Relaxed structures from a DFT study of an adlayer of Al(CH3) on Al-terminated NiAl(100)

They can include metastable forms and reference structures, such as a clean host or a free molecule. Learned potentials proposed many of the starting structures, and made any amorphous part.

A slab (Al56C8H24Ni36), relaxed in rev-vdW-DF2 with the first 48 atoms held:
124
Lattice="10.3862 0 0 -3.9947 9.5872 0 0 0 27.5" pbc="T T F"
Al 1.997 0.4 6
Al 5.992 1.198 6
Al -0.399 1.997 6
Al 3.595 2.796 6
Al 7.59 3.595 6
Al 1.198 4.394 6
Al 5.193 5.193 6
Al -1.198 5.992 6
Al 2.796 6.791 6
Al 6.791 7.59 6
Al 0.399 8.389 6
Al 4.394 9.188 6
Ni 0 0 7.44
Ni 3.995 0.799 7.44
Ni 7.989 1.598 7.44
Ni 1.598 2.397 7.44
Ni 5.593 3.196 7.44
Ni -0.799 3.995 7.44
Ni 3.196 4.794 7.44
Ni 7.19 5.593 7.44
Ni 0.799 6.392 7.44
Ni 4.794 7.19 7.44
Ni -1.598 7.989 7.44
Ni 2.397 8.788 7.44
Al 1.997 0.4 8.881
Al 5.992 1.198 8.881
Al -0.399 1.997 8.881
Al 3.595 2.796 8.881
Al 7.59 3.595 8.881
Al 1.198 4.394 8.881
Al 5.193 5.193 8.881
Al -1.198 5.992 8.881
Al 2.796 6.791 8.881
Al 6.791 7.59 8.881
Al 0.399 8.389 8.881
Al 4.394 9.188 8.881
Ni 0 0 10.321
Ni 3.995 0.799 10.321
Ni 7.989 1.598 10.321
Ni 1.598 2.397 10.321
Ni 5.593 3.196 10.321
Ni -0.799 3.995 10.321
Ni 3.196 4.794 10.321
Ni 7.19 5.593 10.321
Ni 0.799 6.392 10.321
Ni 4.794 7.19 10.321
Ni -1.598 7.989 10.321
Ni 2.397 8.788 10.321
Al 1.999 0.386 11.732
Al 5.99 1.188 11.74
Al -0.413 1.994 11.733
Al 3.61 2.803 11.735
Al 7.591 3.606 11.741
Al 1.198 4.41 11.735
Al 5.186 5.191 11.74
Al -1.207 5.986 11.74
Al 2.797 6.783 11.74
Al 6.789 7.596 11.738
Al 0.409 8.394 11.741
Al 4.4 9.188 11.738
Ni 3.967 0.818 13.148
Ni 1.6 2.4 13.079
Ni -0.771 3.977 13.148
Ni 0.014 0.021 13.157
Ni 7.961 1.594 13.159
Ni 5.621 3.198 13.164
Ni 3.182 4.774 13.172
Ni 7.136 5.627 13.196
Ni 0.79 6.419 13.164
Ni 4.792 7.188 13.161
Ni -1.59 7.962 13.159
Ni 2.45 8.751 13.196
Al 1.996 0.435 14.649
Al 5.948 1.186 14.616
Al -0.366 2.01 14.649
Al 7.636 3.602 14.617
Al -1.193 5.947 14.616
Al 0.388 8.434 14.617
Al 3.564 2.782 14.661
Al 1.197 4.359 14.661
Al 5.136 5.172 14.667
Al 2.799 6.731 14.667
Al 6.79 7.653 14.654
Al 4.453 9.211 14.655
Al 8.085 1.663 16.483
Al 1.593 2.388 16.5
Al 5.517 3.119 16.485
Al 7.231 5.565 16.485
Al 0.757 6.292 16.485
Al 4.808 7.211 16.506
Al -1.575 8.104 16.484
Al 2.357 8.814 16.486
C 8.558 1.712 18.41
C 5.112 3.019 18.423
C 7.594 5.275 18.419
C 0.823 5.883 18.424
C -1.713 8.557 18.41
C 1.953 9.036 18.42
C 1.564 2.345 18.478
H 8.201 4.364 18.517
C 4.845 7.264 18.497
H 0.877 9.238 18.521
H 4.646 2.044 18.627
H 9.296 2.511 18.562
H 0.103 5.078 18.63
H -1.257 9.545 18.564
H 9.033 0.761 18.695
H 4.393 3.811 18.685
H 1.831 5.523 18.684
H -2.775 8.633 18.694
H 0.984 1.483 18.831
H 6.496 0.291 18.857
H 2.58 2.268 18.886
H 1.109 3.256 18.886
H -2.232 6.107 18.857
H 4.271 6.42 18.915
H 5.873 7.196 18.874
H 4.405 8.195 18.875
H 6.673 5.138 18.997
H 2.19 8.135 18.998
H 7.711 1.895 19.083
H 5.992 3.12 19.069
H 0.579 6.735 19.068
H -1.221 7.844 19.084

A slab (Al56C8H24Ni36), relaxed in rev-vdW-DF2 with the first 48 atoms held:
124
Lattice="10.3862 0 0 -3.9947 9.5872 0 0 0 27.5" pbc="T T F"
Al 1.997 0.4 6
Al 5.992 1.198 6
Al -0.399 1.997 6
Al 3.595 2.796 6
Al 7.59 3.595 6
Al 1.198 4.394 6
Al 5.193 5.193 6
Al -1.198 5.992 6
Al 2.796 6.791 6
Al 6.791 7.59 6
Al 0.399 8.389 6
Al 4.394 9.188 6
Ni 0 0 7.44
Ni 3.995 0.799 7.44
Ni 7.989 1.598 7.44
Ni 1.598 2.397 7.44
Ni 5.593 3.196 7.44
Ni -0.799 3.995 7.44
Ni 3.196 4.794 7.44
Ni 7.19 5.593 7.44
Ni 0.799 6.392 7.44
Ni 4.794 7.19 7.44
Ni -1.598 7.989 7.44
Ni 2.397 8.788 7.44
Al 1.997 0.4 8.881
Al 5.992 1.198 8.881
Al -0.399 1.997 8.881
Al 3.595 2.796 8.881
Al 7.59 3.595 8.881
Al 1.198 4.394 8.881
Al 5.193 5.193 8.881
Al -1.198 5.992 8.881
Al 2.796 6.791 8.881
Al 6.791 7.59 8.881
Al 0.399 8.389 8.881
Al 4.394 9.188 8.881
Ni 0 0 10.321
Ni 3.995 0.799 10.321
Ni 7.989 1.598 10.321
Ni 1.598 2.397 10.321
Ni 5.593 3.196 10.321
Ni -0.799 3.995 10.321
Ni 3.196 4.794 10.321
Ni 7.19 5.593 10.321
Ni 0.799 6.392 10.321
Ni 4.794 7.19 10.321
Ni -1.598 7.989 10.321
Ni 2.397 8.788 10.321
Al 1.997 0.4 11.732
Al 5.989 1.197 11.737
Al -0.411 2.002 11.74
Al 3.613 2.795 11.737
Al 7.589 3.609 11.742
Al 1.204 4.4 11.733
Al 5.193 5.193 11.742
Al -1.204 5.986 11.733
Al 2.798 6.777 11.742
Al 6.773 7.592 11.737
Al 0.412 8.384 11.739
Al 4.397 9.189 11.737
Ni 0.006 0.016 13.148
Ni 3.989 0.783 13.148
Ni 1.608 2.412 13.108
Ni -1.607 7.974 13.108
Ni 7.952 1.615 13.162
Ni 5.621 3.207 13.195
Ni -0.783 4 13.168
Ni 3.207 4.756 13.174
Ni 7.179 5.63 13.173
Ni 0.784 6.386 13.168
Ni 4.766 7.179 13.195
Ni 2.435 8.772 13.162
Al 1.998 0.4 14.636
Al 5.944 1.185 14.628
Al -0.388 1.995 14.621
Al 7.649 3.62 14.643
Al 1.152 4.375 14.639
Al -1.151 6.012 14.639
Al 2.738 6.766 14.642
Al 0.388 8.391 14.621
Al 4.442 9.201 14.627
Al 3.576 2.737 14.653
Al 5.193 5.193 14.662
Al 6.81 7.649 14.653
Al 8.093 1.593 16.483
Al 1.484 2.301 16.488
Al 5.579 3.141 16.494
Al 2.995 4.8 16.519
Al 7.392 5.587 16.52
Al 4.808 7.245 16.494
Al -1.484 8.086 16.488
Al 2.294 8.791 16.483
C 8.476 1.541 18.427
C 5.238 3.008 18.45
H -1.42 5.029 18.409
C 2.511 5.159 18.417
C 7.88 5.225 18.416
H 1.424 5.35 18.415
C 5.154 7.374 18.449
C 1.911 8.836 18.427
C 1.413 2.052 18.452
C -1.412 8.336 18.451
H 5.197 0.066 18.622
H 9.189 0.726 18.616
H 4.389 2.325 18.601
H 6.004 8.056 18.599
H 0.941 1.085 18.669
H 8.939 2.487 18.741
H 1.442 7.891 18.735
H -0.938 9.303 18.666
H 7.377 4.34 18.822
H 3.013 6.045 18.822
H 2.413 2.05 18.907
H 0.82 2.843 18.932
H 4.975 3.982 18.886
H 5.419 6.399 18.882
H -0.82 7.546 18.932
H -2.411 8.341 18.907
H 7.589 1.363 19.045
H 6.097 2.608 19.001
H 4.298 7.773 19.005
H 2.799 9.004 19.046
H 2.707 4.314 19.087
H 7.689 6.07 19.087

A slab (Al56C8H24Ni36), relaxed in rev-vdW-DF2 with the first 48 atoms held:
124
Lattice="10.3862 0 0 -3.9947 9.5872 0 0 0 27.5" pbc="T T F"
Al 1.997 0.4 6
Al 5.992 1.198 6
Al -0.399 1.997 6
Al 3.595 2.796 6
Al 7.59 3.595 6
Al 1.198 4.394 6
Al 5.193 5.193 6
Al -1.198 5.992 6
Al 2.796 6.791 6
Al 6.791 7.59 6
Al 0.399 8.389 6
Al 4.394 9.188 6
Ni 0 0 7.44
Ni 3.995 0.799 7.44
Ni 7.989 1.598 7.44
Ni 1.598 2.397 7.44
Ni 5.593 3.196 7.44
Ni -0.799 3.995 7.44
Ni 3.196 4.794 7.44
Ni 7.19 5.593 7.44
Ni 0.799 6.392 7.44
Ni 4.794 7.19 7.44
Ni -1.598 7.989 7.44
Ni 2.397 8.788 7.44
Al 1.997 0.4 8.881
Al 5.992 1.198 8.881
Al -0.399 1.997 8.881
Al 3.595 2.796 8.881
Al 7.59 3.595 8.881
Al 1.198 4.394 8.881
Al 5.193 5.193 8.881
Al -1.198 5.992 8.881
Al 2.796 6.791 8.881
Al 6.791 7.59 8.881
Al 0.399 8.389 8.881
Al 4.394 9.188 8.881
Ni 0 0 10.321
Ni 3.995 0.799 10.321
Ni 7.989 1.598 10.321
Ni 1.598 2.397 10.321
Ni 5.593 3.196 10.321
Ni -0.799 3.995 10.321
Ni 3.196 4.794 10.321
Ni 7.19 5.593 10.321
Ni 0.799 6.392 10.321
Ni 4.794 7.19 10.321
Ni -1.598 7.989 10.321
Ni 2.397 8.788 10.321
Al 2.012 0.404 11.741
Al 5.99 1.213 11.741
Al -0.399 1.997 11.727
Al 3.597 2.781 11.741
Al 7.576 3.591 11.741
Al 1.199 4.394 11.727
Al 5.207 5.197 11.741
Al -1.2 6.007 11.741
Al 2.796 6.791 11.727
Al 6.793 7.575 11.741
Al 0.385 8.385 11.741
Al 4.394 9.188 11.727
Ni -0.808 4.001 13.117
Ni 3.206 4.787 13.117
Ni 2.387 8.795 13.117
Ni -3.985 9.581 13.117
Ni 4.034 0.773 13.202
Ni 8.017 1.579 13.155
Ni 1.571 2.415 13.155
Ni 5.554 3.222 13.202
Ni 7.229 5.567 13.202
Ni 0.827 6.373 13.155
Ni 4.766 7.209 13.155
Ni -1.637 8.015 13.202
Al 1.963 0.458 14.639
Al 6.06 1.19 14.639
Al 3.528 2.805 14.639
Al 7.624 3.536 14.639
Al 5.159 5.252 14.639
Al -1.131 5.983 14.639
Al 6.724 7.598 14.639
Al 0.434 8.33 14.639
Al -0.399 1.997 14.653
Al 1.199 4.394 14.653
Al 2.796 6.791 14.653
Al 4.394 9.188 14.653
Al 10.285 0.068 16.503
Al 4.023 0.78 16.458
Al 5.565 3.215 16.459
Al -0.697 3.926 16.503
Al 3.094 4.863 16.503
Al 7.219 5.573 16.459
Al -1.625 8.008 16.458
Al 2.498 8.72 16.503
C 3.504 1.124 18.354
C 6.08 2.871 18.355
C 6.706 5.917 18.356
C -1.104 7.663 18.352
C 10.048 0.229 18.466
H 2.496 0.728 18.523
H 6.104 1.788 18.525
H 3.477 2.207 18.523
H 7.089 3.264 18.526
C -0.458 3.759 18.465
C 2.857 5.029 18.466
H 5.697 5.523 18.529
H -1.076 6.58 18.521
H 6.683 7 18.527
H -0.095 8.06 18.521
C 2.738 8.559 18.466
H 9.127 0.807 18.639
H 0.466 3.185 18.636
H 1.934 5.603 18.637
H 3.659 7.98 18.637
H 0.49 0.766 18.947
H -1.284 3.215 18.944
H 3.684 5.573 18.943
H 1.91 8.021 18.948
H 2.745 4.057 18.966
H -0.345 4.731 18.966
H 5.935 8.842 18.961
H 2.857 9.532 18.961
H 4.182 0.675 19.091
H 5.402 3.322 19.091
H 7.386 5.464 19.091
H -1.781 8.112 19.092

A slab (Al56C8H24Ni36), relaxed in rev-vdW-DF2 with the first 48 atoms held:
124
Lattice="10.3862 0 0 -3.9947 9.5872 0 0 0 27.5" pbc="T T F"
Al 1.997 0.4 6
Al 5.992 1.198 6
Al -0.399 1.997 6
Al 3.595 2.796 6
Al 7.59 3.595 6
Al 1.198 4.394 6
Al 5.193 5.193 6
Al -1.198 5.992 6
Al 2.796 6.791 6
Al 6.791 7.59 6
Al 0.399 8.389 6
Al 4.394 9.188 6
Ni 0 0 7.44
Ni 3.995 0.799 7.44
Ni 7.989 1.598 7.44
Ni 1.598 2.397 7.44
Ni 5.593 3.196 7.44
Ni -0.799 3.995 7.44
Ni 3.196 4.794 7.44
Ni 7.19 5.593 7.44
Ni 0.799 6.392 7.44
Ni 4.794 7.19 7.44
Ni -1.598 7.989 7.44
Ni 2.397 8.788 7.44
Al 1.997 0.4 8.881
Al 5.992 1.198 8.881
Al -0.399 1.997 8.881
Al 3.595 2.796 8.881
Al 7.59 3.595 8.881
Al 1.198 4.394 8.881
Al 5.193 5.193 8.881
Al -1.198 5.992 8.881
Al 2.796 6.791 8.881
Al 6.791 7.59 8.881
Al 0.399 8.389 8.881
Al 4.394 9.188 8.881
Ni 0 0 10.321
Ni 3.995 0.799 10.321
Ni 7.989 1.598 10.321
Ni 1.598 2.397 10.321
Ni 5.593 3.196 10.321
Ni -0.799 3.995 10.321
Ni 3.196 4.794 10.321
Ni 7.19 5.593 10.321
Ni 0.799 6.392 10.321
Ni 4.794 7.19 10.321
Ni -1.598 7.989 10.321
Ni 2.397 8.788 10.321
Al 2.006 0.406 11.74
Al 5.999 1.201 11.74
Al -0.399 1.982 11.735
Al 3.594 2.786 11.741
Al 7.575 3.589 11.735
Al 1.212 4.398 11.733
Al 5.195 5.204 11.74
Al -1.2 6.006 11.733
Al 2.791 6.79 11.738
Al 6.782 7.585 11.741
Al 0.401 8.383 11.738
Al 4.394 9.195 11.74
Ni 1.57 2.415 13.148
Ni -0.801 3.992 13.079
Ni 7.218 5.574 13.149
Ni 4.049 0.765 13.197
Ni 8.002 1.618 13.172
Ni 5.564 3.194 13.163
Ni 3.225 4.797 13.159
Ni 0.785 6.371 13.158
Ni 4.741 7.228 13.197
Ni -1.606 8.017 13.159
Ni 2.398 8.79 13.162
Ni 6.4 9.56 13.163
Al 1.992 0.444 14.616
Al 3.549 2.789 14.617
Al 1.166 4.381 14.649
Al 5.237 5.205 14.616
Al -1.198 5.957 14.65
Al 6.803 7.545 14.617
Al 6.049 1.22 14.668
Al -0.398 2.032 14.662
Al 7.621 3.61 14.662
Al 2.737 6.767 14.655
Al 0.4 8.325 14.655
Al 4.392 9.249 14.667
Al 0.041 0.101 16.487
Al 3.955 0.826 16.486
Al 5.67 3.273 16.486
Al -0.792 4.003 16.5
Al 3.099 4.727 16.485
Al 4.833 7.164 16.486
Al -1.622 7.875 16.485
Al 2.383 8.768 16.507
C -0.025 0.511 18.425
C 3.594 1.114 18.42
C 6.075 3.372 18.424
C 2.63 4.677 18.412
C 5.238 6.94 18.419
C -1.49 7.423 18.413
H 2.982 2.022 18.519
C -0.758 4.049 18.478
H 6.313 6.736 18.52
C 2.349 8.715 18.497
H 0.7 1.31 18.633
H 1.893 3.877 18.564
H 6.547 4.344 18.627
H -1.943 6.434 18.565
H 9.354 0.877 18.683
H 6.791 2.576 18.686
H 2.152 5.627 18.698
H -0.429 7.351 18.701
H -0.19 4.92 18.828
H 3.04 0.278 18.86
H -0.287 3.145 18.886
H 8.613 4.111 18.891
H 4.688 6.098 18.855
H 2.791 7.784 18.875
H 1.322 8.782 18.877
H 2.923 9.559 18.914
H 4.516 1.256 18.996
H 5.002 7.84 18.999
H 5.195 3.276 19.07
H 3.477 4.495 19.084
H -1.986 8.135 19.083
H -3.784 9.244 19.07

A slab (Al57C9H27Ni36), relaxed in rev-vdW-DF2 with the first 48 atoms held:
129
Lattice="10.3862 0 0 -3.9947 9.5872 0 0 0 27.5" pbc="T T F"
Al 1.997 0.4 6
Al 5.992 1.198 6
Al -0.399 1.997 6
Al 3.595 2.796 6
Al 7.59 3.595 6
Al 1.198 4.394 6
Al 5.193 5.193 6
Al -1.198 5.992 6
Al 2.796 6.791 6
Al 6.791 7.59 6
Al 0.399 8.389 6
Al 4.394 9.188 6
Ni 0 0 7.44
Ni 3.995 0.799 7.44
Ni 7.989 1.598 7.44
Ni 1.598 2.397 7.44
Ni 5.593 3.196 7.44
Ni -0.799 3.995 7.44
Ni 3.196 4.794 7.44
Ni 7.19 5.593 7.44
Ni 0.799 6.392 7.44
Ni 4.794 7.19 7.44
Ni -1.598 7.989 7.44
Ni 2.397 8.788 7.44
Al 1.997 0.4 8.881
Al 5.992 1.198 8.881
Al -0.399 1.997 8.881
Al 3.595 2.796 8.881
Al 7.59 3.595 8.881
Al 1.198 4.394 8.881
Al 5.193 5.193 8.881
Al -1.198 5.992 8.881
Al 2.796 6.791 8.881
Al 6.791 7.59 8.881
Al 0.399 8.389 8.881
Al 4.394 9.188 8.881
Ni 0 0 10.321
Ni 3.995 0.799 10.321
Ni 7.989 1.598 10.321
Ni 1.598 2.397 10.321
Ni 5.593 3.196 10.321
Ni -0.799 3.995 10.321
Ni 3.196 4.794 10.321
Ni 7.19 5.593 10.321
Ni 0.799 6.392 10.321
Ni 4.794 7.19 10.321
Ni -1.598 7.989 10.321
Ni 2.397 8.788 10.321
Al 2.01 0.405 11.74
Al 5.989 1.181 11.736
Al -0.392 1.99 11.733
Al 3.579 2.787 11.736
Al 7.595 3.593 11.727
Al 1.204 4.396 11.731
Al 5.189 5.197 11.727
Al -1.202 5.998 11.73
Al 2.787 6.795 11.733
Al 6.798 7.589 11.73
Al 0.399 8.402 11.74
Al 4.394 9.194 11.731
Ni 7.99 1.612 13.143
Ni 5.574 3.169 13.113
Ni -0.773 4.005 13.138
Ni 3.208 4.801 13.143
Ni 7.174 5.569 13.14
Ni 4.793 7.218 13.138
Ni 4.01 0.823 13.234
Ni 1.575 2.385 13.185
Ni 0.768 6.411 13.185
Ni -1.588 8.004 13.166
Ni 2.394 8.763 13.185
Ni -3.966 9.566 13.185
Al -0.452 2.007 14.634
Al 7.572 3.592 14.615
Al 1.217 4.418 14.604
Al 5.196 5.176 14.615
Al -1.255 5.959 14.623
Al 2.824 6.747 14.634
Al 6.781 7.525 14.623
Al 4.408 9.215 14.604
Al 1.996 0.403 14.659
Al 6.059 1.232 14.655
Al 3.599 2.872 14.656
Al 0.402 8.389 14.659
Al 10.308 0.016 16.5
Al 4.034 0.86 16.497
Al 1.574 2.541 16.481
Al 5.682 3.333 16.505
Al -0.995 3.952 16.509
Al 0.842 6.327 16.5
Al 4.828 6.995 16.509
Al -1.69 7.854 16.513
Al 2.537 8.823 16.481
H -2.65 6.421 18.321
C 1.984 3.024 18.365
C -2.039 7.333 18.399
C 2.822 9.391 18.364
C 10.215 0.292 18.472
C 3.798 0.51 18.451
H 6.353 0.786 18.502
H 3.067 2.97 18.508
C 5.791 3.5 18.482
C -1.284 3.751 18.462
H 1.681 4.062 18.518
C 1.129 6.349 18.472
C 4.748 6.654 18.463
H 3.897 9.508 18.519
H 8.419 2.902 18.604
H 4.229 5.696 18.604
H 2.735 0.512 18.714
H 9.575 1.156 18.694
H 6.384 4.393 18.72
H 2.172 6.091 18.697
H 0.212 9.115 18.715
H 0.821 0.499 18.887
H 4.805 3.625 18.948
H -1.763 4.642 18.888
H 5.753 6.558 18.892
H 0.937 7.346 18.886
H 6.285 2.641 18.952
H -0.366 3.549 19.024
H 0.469 5.641 18.989
H -1.136 7.092 18.965
H 4.205 7.424 19.021
H -2.607 8.077 18.964
H 5.819 8.999 18.989
H 4.302 1.263 19.07
H 1.503 2.404 19.13
H 2.43 8.713 19.131

A slab (Al57C9H27Ni36), relaxed in rev-vdW-DF2 with the first 48 atoms held:
129
Lattice="10.3862 0 0 -3.9947 9.5872 0 0 0 27.5" pbc="T T F"
Al 1.997 0.4 6
Al 5.992 1.198 6
Al -0.399 1.997 6
Al 3.595 2.796 6
Al 7.59 3.595 6
Al 1.198 4.394 6
Al 5.193 5.193 6
Al -1.198 5.992 6
Al 2.796 6.791 6
Al 6.791 7.59 6
Al 0.399 8.389 6
Al 4.394 9.188 6
Ni 0 0 7.44
Ni 3.995 0.799 7.44
Ni 7.989 1.598 7.44
Ni 1.598 2.397 7.44
Ni 5.593 3.196 7.44
Ni -0.799 3.995 7.44
Ni 3.196 4.794 7.44
Ni 7.19 5.593 7.44
Ni 0.799 6.392 7.44
Ni 4.794 7.19 7.44
Ni -1.598 7.989 7.44
Ni 2.397 8.788 7.44
Al 1.997 0.4 8.881
Al 5.992 1.198 8.881
Al -0.399 1.997 8.881
Al 3.595 2.796 8.881
Al 7.59 3.595 8.881
Al 1.198 4.394 8.881
Al 5.193 5.193 8.881
Al -1.198 5.992 8.881
Al 2.796 6.791 8.881
Al 6.791 7.59 8.881
Al 0.399 8.389 8.881
Al 4.394 9.188 8.881
Ni 0 0 10.321
Ni 3.995 0.799 10.321
Ni 7.989 1.598 10.321
Ni 1.598 2.397 10.321
Ni 5.593 3.196 10.321
Ni -0.799 3.995 10.321
Ni 3.196 4.794 10.321
Ni 7.19 5.593 10.321
Ni 0.799 6.392 10.321
Ni 4.794 7.19 10.321
Ni -1.598 7.989 10.321
Ni 2.397 8.788 10.321
Al 2.008 0.406 11.733
Al 5.989 1.186 11.733
Al -0.397 2.01 11.733
Al 3.585 2.789 11.733
Al 7.6 3.602 11.733
Al 1.196 4.382 11.733
Al 5.196 5.205 11.733
Al -1.208 5.985 11.733
Al 2.807 6.798 11.733
Al 6.788 7.578 11.733
Al 0.402 8.401 11.733
Al 4.384 9.181 11.733
Ni 0 0 13.133
Ni 7.989 1.597 13.132
Ni 5.593 3.196 13.133
Ni 3.195 4.793 13.132
Ni 0.799 6.392 13.133
Ni -1.599 7.989 13.132
Ni 4.012 0.824 13.194
Ni 1.581 2.372 13.194
Ni -0.782 4.02 13.194
Ni 7.174 5.568 13.194
Ni 4.811 7.216 13.194
Ni 2.38 8.764 13.194
Al 1.99 0.355 14.624
Al 6.032 1.221 14.626
Al -0.438 1.974 14.624
Al 3.6 2.842 14.626
Al 7.583 3.551 14.624
Al 1.238 4.417 14.626
Al 5.154 5.17 14.624
Al -1.193 6.038 14.626
Al 2.789 6.746 14.624
Al 6.831 7.612 14.626
Al 0.361 8.366 14.624
Al 4.399 9.233 14.626
Al 3.952 0.736 16.455
Al 1.639 2.46 16.466
Al 5.591 3.195 16.511
Al -0.841 3.932 16.454
Al 7.232 5.656 16.466
Al 0.798 6.391 16.511
Al 4.751 7.127 16.455
Al 2.438 8.851 16.465
Al 6.39 9.586 16.511
H 8.545 2.433 18.199
H 3.751 5.629 18.201
H -1.042 8.826 18.202
C 3.56 0.15 18.319
C 2.011 3.019 18.344
C -1.234 3.345 18.318
C 7.603 6.214 18.345
C 4.359 6.54 18.319
C 2.81 9.41 18.343
H 6.418 0.837 18.493
H 3.096 3.053 18.494
C 5.583 3.182 18.506
H 1.623 4.033 18.493
H -1.698 6.247 18.495
C 0.788 6.378 18.506
H 7.216 7.228 18.495
H 3.895 9.444 18.493
C 6.381 9.574 18.506
H 2.982 0.878 18.894
H 9.921 0.907 18.893
H 5.015 2.333 18.909
H -0.34 3.092 18.894
H 6.607 3.115 18.893
H 5.128 4.103 18.892
H 8.573 4.072 18.893
H 0.222 5.528 18.91
H 1.813 6.313 18.894
H 5.253 6.286 18.895
H 0.332 7.299 18.893
H 3.781 7.269 18.894
H 5.814 8.724 18.91
H -2.98 9.507 18.894
H 0.46 9.484 18.895
H 1.573 2.363 19.108
H 7.165 5.556 19.108
H 2.373 8.754 19.107

A slab (Al57C9H27Ni36), relaxed in rev-vdW-DF2 with the first 48 atoms held:
129
Lattice="10.3862 0 0 -3.9947 9.5872 0 0 0 27.5" pbc="T T F"
Al 1.997 0.4 6
Al 5.992 1.198 6
Al -0.399 1.997 6
Al 3.595 2.796 6
Al 7.59 3.595 6
Al 1.198 4.394 6
Al 5.193 5.193 6
Al -1.198 5.992 6
Al 2.796 6.791 6
Al 6.791 7.59 6
Al 0.399 8.389 6
Al 4.394 9.188 6
Ni 0 0 7.44
Ni 3.995 0.799 7.44
Ni 7.989 1.598 7.44
Ni 1.598 2.397 7.44
Ni 5.593 3.196 7.44
Ni -0.799 3.995 7.44
Ni 3.196 4.794 7.44
Ni 7.19 5.593 7.44
Ni 0.799 6.392 7.44
Ni 4.794 7.19 7.44
Ni -1.598 7.989 7.44
Ni 2.397 8.788 7.44
Al 1.997 0.4 8.881
Al 5.992 1.198 8.881
Al -0.399 1.997 8.881
Al 3.595 2.796 8.881
Al 7.59 3.595 8.881
Al 1.198 4.394 8.881
Al 5.193 5.193 8.881
Al -1.198 5.992 8.881
Al 2.796 6.791 8.881
Al 6.791 7.59 8.881
Al 0.399 8.389 8.881
Al 4.394 9.188 8.881
Ni 0 0 10.321
Ni 3.995 0.799 10.321
Ni 7.989 1.598 10.321
Ni 1.598 2.397 10.321
Ni 5.593 3.196 10.321
Ni -0.799 3.995 10.321
Ni 3.196 4.794 10.321
Ni 7.19 5.593 10.321
Ni 0.799 6.392 10.321
Ni 4.794 7.19 10.321
Ni -1.598 7.989 10.321
Ni 2.397 8.788 10.321
Al 2.008 0.406 11.733
Al 5.989 1.186 11.733
Al -0.397 2.01 11.733
Al 3.585 2.789 11.733
Al 7.6 3.602 11.733
Al 1.196 4.382 11.733
Al 5.196 5.205 11.733
Al -1.208 5.985 11.733
Al 2.807 6.798 11.733
Al 6.788 7.578 11.733
Al 0.402 8.401 11.733
Al 4.384 9.18 11.733
Ni 0 0 13.133
Ni 7.989 1.597 13.133
Ni 5.593 3.196 13.133
Ni 3.195 4.793 13.133
Ni 0.799 6.392 13.133
Ni -1.598 7.988 13.132
Ni 4.012 0.824 13.194
Ni 1.581 2.373 13.194
Ni -0.783 4.02 13.194
Ni 7.174 5.568 13.194
Ni 4.81 7.215 13.194
Ni 2.38 8.764 13.194
Al 1.991 0.355 14.623
Al 6.032 1.221 14.627
Al -0.438 1.974 14.624
Al 3.6 2.842 14.627
Al 7.582 3.551 14.624
Al 1.238 4.416 14.627
Al 5.155 5.17 14.624
Al -1.193 6.037 14.626
Al 2.79 6.747 14.625
Al 6.831 7.612 14.625
Al 0.361 8.366 14.624
Al 4.399 9.233 14.627
Al 3.952 0.736 16.455
Al 1.64 2.459 16.467
Al 5.593 3.194 16.513
Al -0.843 3.929 16.456
Al 7.231 5.656 16.465
Al 0.797 6.389 16.511
Al 4.75 7.127 16.456
Al 2.438 8.851 16.467
Al -3.994 9.586 16.511
H 8.544 2.434 18.206
H 3.754 5.628 18.205
H -1.043 8.823 18.2
C 3.559 0.147 18.318
C 2.01 3.018 18.345
C -1.234 3.346 18.321
C 7.605 6.215 18.343
C 4.36 6.541 18.321
C 2.81 9.41 18.345
H 6.416 0.836 18.494
H 3.094 3.052 18.495
C 5.582 3.18 18.508
H 1.621 4.031 18.494
H -1.697 6.249 18.492
C 0.791 6.378 18.506
H 7.217 7.229 18.492
H 3.895 9.445 18.494
C 6.383 9.573 18.506
H 2.982 0.876 18.894
H 9.925 0.909 18.891
H 5.011 2.332 18.911
H -0.339 3.094 18.897
H 6.606 3.108 18.897
H 5.132 4.103 18.896
H 8.574 4.075 18.895
H 0.22 5.531 18.911
H 1.816 6.307 18.892
H 5.255 6.29 18.896
H 0.34 7.301 18.893
H 3.781 7.269 18.896
H 5.812 8.726 18.91
H -2.979 9.503 18.893
H 0.459 9.48 18.893
H 1.573 2.361 19.109
H 7.167 5.559 19.107
H 2.374 8.755 19.111
